Calculated properties

hybrid DFT (HSE06) run on tetragonal Ga2BeTe4 [I-4, #82] finished: electron effective mass = 0.48 m_e
DFT (LDA) run on tetragonal ZnSr3 [P4/mmm, #123] finished: density of states within about 0.2 eV of the Fermi level = 0.745 states/eV per atom, mean Fermi velocity = 4.107 10⁵ m/s
DFT (r2SCAN) run on CdAl2Te4 [P-42m] finished: volume = 32.9 Å³/atom
TASK run on α-Ta2C [P-3m1], +3% biaxial strain in the (11-20) plane (remark: doubtful) finished: mean Fermi velocity = 4.668 10⁵ m/s
vdW-DF-cx run on SbSe2 [R-3m] (remark: doubtful: it includes the strain energy of another functional's geometry) finished: formation energy = -0.15 eV/atom
DFT (PBEsol) run on tetragonal GaInNi4Ti2 [P4/mmm, #123] finished: elastic constant C33 = 197.6 GPa, elastic constant C44 = 57.72 GPa, Poisson's ratio (Hill average) = 0.361, longitudinal speed of sound in a polycrystal = 5.398 km/s, transverse speed of sound in a polycrystal = 2.517 km/s, elastic Debye temperature = 356.6 K
DFT (PBEsol) run on Ba2TiSnO6 [Fm-3m] (remark: doubtful) finished: hole mass (harmonic mean over directions) = 1.101 m_e
PET-OMat-S (machine-learned potential) run on monoclinic Pd4ZrHf3Ge4 [Pm, #6], (001) in-plane biaxial strain of +1% finished: energy relative to the unstrained cell = 2.688 meV/atom, mean in-plane stress, positive in tension = 2.470 GPa
DFT (PBEsol) run on monoclinic PbCd4S3Te2 [Cm, #8], lattice fixed to that of Cd4HgS3Te2 (remark: doubtful) finished: hole mass (harmonic mean over directions) = 1.044 m_e
r²SCAN+D4 run on CuCl2, sheet, -1.2% uniaxial strain in its plane, at right angles to a shortest lattice vector finished: magnetic moment = 0.33 μB/atom
SG4 run on rhombohedral tin monocarbide (SnC) [R3m, #160] finished: volume = 15.8 Å³/atom
r²SCAN+D3(BJ) run on trigonal Mo3Se4Te2 [P3m1, #156] finished: volume = 22.7 Å³/atom
DFT (PBEsol) run on triclinic InPbCsBr5Cl [P1, #1], at 1.5 GPa (remark: doubtful) finished: electron effective mass = 0.65 m_e
DFT (r2SCAN) run on triclinic In3LaY4O12 [P-1, #2] (remark: doubtful) finished: hole mass (harmonic mean over directions) = 2.204 m_e
MS2 run on Ti5TaSb2 [P-4m2], +2% uniaxial strain along [001], other dimensions held (remark: doubtful: the average over energy may be far from the value at the Fermi level itself, and can even change the other way) finished: density of states within about 0.2 eV of the Fermi level = 1.543 states/eV per atom
DFT (PBEsol) run on CoPdNi [Imm2], -0.8% biaxial strain in the (001) plane finished: magnetic moment = 0.93 μB/atom